According to DFT (PBEsol), Ca4Al3CoO10 (C2) has a DOS within ~0.4 eV of EF of 0.222 states/eV per atom, a spin polarization near the Fermi level of -88.87 %, a max. atomic spin moment ms of 1.559 Bohr magnetons and an alloy formation enthalpy from the Ima2 parent compounds Ca2Al2O5 and Ca2Co2O5 of 20.76 meV/atom.
At the DFT (PBEsol) level, Sc4TiVNi6 (No. 12) (under an applied pressure of 15 GPa) shows a DOS within ~0.4 eV of EF of 0.867 states/eV per atom.
At the WC level, Sc6In3PN2 (No. 12) shows a DOS within ~0.4 eV of EF of 0.474 states/eV per atom.
At the DFT-LDA level, D019 MoRh3 (P63/mmc) shows a DOS within ~0.4 eV of EF of 0.783 states/eV per atom.
According to r2SCAN meta-GGA, WMo2O8 (No. 164) ((0001) biaxial strain, ε = +1.5%) has a DOS within ~0.4 eV of EF of 0.286 states/eV per atom.
According to DFT-LDA, Nb2VAu9 (No. 164) has a DOS within ~0.4 eV of EF of 1.286 states/eV per atom, a spin polarization near the Fermi level of 15.58 % and a max. atomic spin moment ms of 2.399 Bohr magnetons.
According to DFT (PBEsol), Pt2CuAg5 (No. 139) has a DOS within ~0.4 eV of EF of 0.355 states/eV per atom, an arithmetic mean of the Voigt and Reuss shear moduli of 43.96 GPa, a Hill-averaged Young's modulus of 120.8 GPa, a highest zone-center phonon frequency of the computed cell of 210.7 cm-1, an alloy formation enthalpy from the Pm-3m parent compounds PtCu3 and PtAg3 of 42.03 meV/atom and a Poisson's ratio from the Hill-averaged bulk and shear moduli of 0.374.
According to vdW-DF-cx, GeSn2 (No. 156) (uniaxial strain ε = +1.5% along [0001]) has a DOS within ~0.4 eV of EF of 0.157 states/eV per atom.
According to r2SCAN meta-GGA, YLu3Zr2P6 (No. 38) has a DOS within ~0.4 eV of EF of 0.254 states/eV per atom, a highest zone-center phonon frequency of the computed cell of 344.2 cm-1 and an alloy formation enthalpy from the I4/mmm parent compounds Y2ZrP3 and Lu2ZrP3 of 3.690 meV/atom.
At the r2SCAN+D3(BJ) level, HfSn3S6Te2 (P3m1) shows a DOS within ~0.4 eV of EF of 0.171 states/eV per atom.
At the DFT (PBEsol) level, SrAgZnGa (Cm) (remark: doubtful: it relaxed to a cell whose proportions differ from the given one's by over 8%) shows a DOS within ~0.4 eV of EF of 0.482 states/eV per atom and a highest zone-center phonon frequency of the computed cell of 198.3 cm-1.
At the r2SCAN meta-GGA level, In2CuGa3O6 (C2/m) (+3% biaxial strain in the (001) plane, other dimensions held) shows a DOS within ~0.4 eV of EF of 0.202 states/eV per atom, a ΔE vs. the undeformed cell of 21.63 meV/atom and an average of the two in-plane principal stresses (tension taken as positive) of 8.893 GPa.
At the r2SCAN meta-GGA level, ScZn2 (P-62m) shows a DOS within ~0.4 eV of EF of 0.480 states/eV per atom and an energy difference ΔE with respect to the P6/mmm phase of 17.71 meV/atom.
At the vdW-DF2 level, Mo2WRu3Ni6 (No. 12) ((001) biaxial strain, ε = -3.6%) shows a DOS within ~0.4 eV of EF of 0.978 states/eV per atom, a ΔE vs. the undeformed cell of 51.82 meV/atom and an average of the two in-plane principal stresses (tension taken as positive) of -17.80 GPa.
At the r2SCAN meta-GGA level, Ta3AlB8 (No. 191) shows a DOS within ~0.4 eV of EF of 0.226 states/eV per atom.
At the OFR2 level, PdMg (No. 166) shows a DOS within ~0.4 eV of EF of 0.375 states/eV per atom.
At the PBEsol+D3(BJ) level, AlTe (No. 225) shows a DOS within ~0.4 eV of EF of 0.373 states/eV per atom.
At the DFT-LDA level, MoSi5C6 (No. 156) shows a DOS within ~0.4 eV of EF of 0.181 states/eV per atom.
According to r2SCAN meta-GGA, LaYSc2Au4Al4 (No. 12) (with the lattice vectors of LaYSc2Au4Ga4) has a DOS within ~0.4 eV of EF of 0.464 states/eV per atom.
According to SOGGA11, FeRu2Co3Ga6 (C2/m) has a DOS within ~0.4 eV of EF of 0.928 states/eV per atom and an alloy formation enthalpy from the P4/mmm parent compounds FeCoGa2 and RuCoGa2 of 2.914 meV/atom.
At the r2SCAN+SOC level, BaMgPdZn (No. 8) shows a DOS within ~0.4 eV of EF of 0.529 states/eV per atom.
At the r2SCAN meta-GGA level, ScHf4 (I4/m) shows a DOS within ~0.4 eV of EF of 1.338 states/eV per atom and a highest zone-center phonon frequency of the computed cell of 201.5 cm-1.
According to LAK, TaNi2Si2 (Fmmm) has a DOS within ~0.4 eV of EF of 0.477 states/eV per atom.
At the r2SCAN+D3(BJ) level, Ti8Si5C (No. 82) shows a DOS within ~0.4 eV of EF of 0.611 states/eV per atom.